Simulation summary

ordered Cd<sub>0.25</sub>Hg<sub>0.75</sub>Te [Amm2]
functional: BEEF-vdW
lowest optical phonon at the zone centre (negative if imaginary): 13.69 cm⁻¹

RhAl<sub>3</sub> [Pm-3n]
functional: SOGGA11
lowest optical phonon at the zone centre (negative if imaginary): 92.59 cm⁻¹

TiNbSi [P4/nmm]
functional: r2SCAN
lowest optical phonon at the zone centre (negative if imaginary): 141.9 cm⁻¹

K<sub>2</sub>CdSiS<sub>4</sub> [I-42m]
functional: HSE06
lowest optical phonon at the zone centre (negative if imaginary): 67.91 cm⁻¹

ScGaAlN3 [I4mm], +1.5% biaxial strain in the (110) plane
functional: PBEsol
lowest optical phonon at the zone centre (negative if imaginary): 62.28 cm⁻¹

Ti<sub>4</sub>Ni<sub>4</sub>In<sub>2</sub>BiSb [I-4], biaxial ε<sub>∥</sub> = -1%, (001) plane
functional: CHGNet 0.3.0 (machine-learned potential)
lowest optical phonon at the zone centre (negative if imaginary): 51.27 cm⁻¹

SrMn<sub>2</sub>Sb<sub>2</sub> [P-3m1], biaxial ε<sub>∥</sub> = -1%, (0001) plane
functional: PBEsol
remark: not the ground state
lowest optical phonon at the zone centre (negative if imaginary): 39.66 cm⁻¹

WIr<sub>3</sub> [Pm-3m]
functional: HISS
lowest optical phonon at the zone centre (negative if imaginary): 103.8 cm⁻¹

ZrNbSn [I4/mmm]
functional: HSE06
lowest optical phonon at the zone centre (negative if imaginary): 91.08 cm⁻¹

TaZr<sub>2</sub>TiN<sub>4</sub> [Pmm2]
functional: SevenNet-l3i5 (machine-learned potential)
lowest optical phonon at the zone centre (negative if imaginary): 143.1 cm⁻¹

LiInSnTe<sub>3</sub>Se [P1]
functional: PBEsol
lowest optical phonon at the zone centre (negative if imaginary): 40.30 cm⁻¹

Ag<sub>2</sub>CdGeS<sub>4</sub> [I-42m]
functional: LDA
lowest optical phonon at the zone centre (negative if imaginary): 36.07 cm⁻¹

MgRh2NiC [P4/mmm], -2.4% biaxial strain in the (110) plane, other dimensions held
functional: PBEsol
lowest optical phonon at the zone centre (negative if imaginary): 102.1 cm⁻¹

SrScIn [P4/nmm]
functional: PBEsol
lowest optical phonon at the zone centre (negative if imaginary): 83.09 cm⁻¹

Cs<sub>4</sub>ZnP<sub>2</sub> [R-3m], biaxial ε<sub>∥</sub> = -1.6%, (0001) plane
functional: PBEsol
lowest optical phonon at the zone centre (negative if imaginary): 35.26 cm⁻¹
mean electronic relative permittivity: 5.380
long-wavelength refractive index (mean over directions): 2.319

NbMoAs2 [Imm2]
functional: PBEsol
lowest optical phonon at the zone centre (negative if imaginary): 140.8 cm⁻¹
electron-phonon coupling constant λ: 0.303
electrons' mean free path at 300 K: 7.690 nm

BSeCl [Amm2]
functional: rVV10
lowest optical phonon at the zone centre (negative if imaginary): 70.91 cm⁻¹

Ba<sub>2</sub>ZrHfO<sub>6</sub> [P4/mmm]
functional: PBEsol
lowest optical phonon at the zone centre (negative if imaginary): 78.98 cm⁻¹

ordered HgS<sub>0.25</sub>Se<sub>0.75</sub> [R-3m]
functional: PBEsol
lowest optical phonon at the zone centre (negative if imaginary): -71.86 cm⁻¹

TiS [I4<sub>1</sub>md]
functional: r2SCAN
lowest optical phonon at the zone centre (negative if imaginary): 210.7 cm⁻¹

GeSb<sub>2</sub>Te<sub>4</sub> [R3m]
functional: LDA
lowest optical phonon at the zone centre (negative if imaginary): 39.31 cm⁻¹

K<sub>2</sub>CaSn<sub>2</sub>S<sub>4</sub> [C2/m], biaxial ε<sub>∥</sub> = +2.4%, (100) plane
functional: PBEsol
lowest optical phonon at the zone centre (negative if imaginary): 28.23 cm⁻¹

InAl<sub>2</sub>PAs<sub>2</sub> [I-4m2]
functional: PBEsol
lowest optical phonon at the zone centre (negative if imaginary): 62.14 cm⁻¹

NbPtAl<sub>2</sub> [P4/mmm], under uniaxial strain of +1.5% in the [001] direction, other dimensions fixed
functional: HISS
lowest optical phonon at the zone centre (negative if imaginary): 93.66 cm⁻¹

SrAg<sub>2</sub>Ga [R-3m], [1-100] axis strained uniaxially by -1.6%
functional: r2SCAN
lowest optical phonon at the zone centre (negative if imaginary): 43.93 cm⁻¹

InAl<sub>3</sub>Ga<sub>3</sub>P<sub>4</sub>Sb<sub>3</sub> [Cm], biaxially strained by +3% in the (001) plane, cell otherwise fixed
functional: PBEsol
lowest optical phonon at the zone centre (negative if imaginary): 37.71 cm⁻¹

Mg<sub>4</sub>Cd<sub>2</sub>TeSe<sub>5</sub> [P1], [001] axis strained uniaxially by +2%
functional: PBEsol
lowest optical phonon at the zone centre (negative if imaginary): 39.20 cm⁻¹
mean electronic relative permittivity: 5.716
long-wavelength refractive index (mean over directions): 2.391

L10 VRh
functional: r2SCAN
lowest optical phonon at the zone centre (negative if imaginary): 176.8 cm⁻¹

FeAlH<sub>6</sub> [R-3]
functional: PET-OMat-S (machine-learned potential)
lowest optical phonon at the zone centre (negative if imaginary): 131.5 cm⁻¹

antiperovskite Ti<sub>3</sub>InN, biaxial ε<sub>∥</sub> = -1%, (001) plane
functional: LDA
lowest optical phonon at the zone centre (negative if imaginary): 169.0 cm⁻¹

ordered In<sub>0.6</sub>Al<sub>0.4</sub>N [I-4m2]
functional: PET-OMat-S (machine-learned potential)
lowest optical phonon at the zone centre (negative if imaginary): 85.45 cm⁻¹

ordered VW<sub>0.5</sub>Mo<sub>0.5</sub> [Fm-3m], pressurized to 1.5 GPa
functional: PET-MAD-S 1.6 (machine-learned potential)
lowest optical phonon at the zone centre (negative if imaginary): 178.7 cm⁻¹